Simulation summary

Task: estimate the rev-vdW-DF2//r2SCAN+rVV10 result for the reaction O-H* + HfCl4 → O-HfCl3* + HCl at a full inhibitor layer of butylphosphonic acid (bound by BuPO3H2 + OH* → PC4H10O3* + H2O; 3.4 per nm²), less one molecule per cell, on a-SiO₂ with an OH site density of 4.1 sites/nm² (1.45 nm² cell) (remark: not checked against measurements; one patch of a glass that a learned potential made; the slab has a lower form).
Answer: transition-state energy (relative to the separated reactants) -0.80 eV, activation barrier (from the adsorbed state) 1.20 eV, shift of the transition-state energy by the inhibitor (inhibited less uninhibited surface, each at its best site) -0.33 eV, reaction energy (from the separated reactants to the adsorbed products) -0.82 eV and reaction energy (from the separated reactants to the separated products) -0.78 eV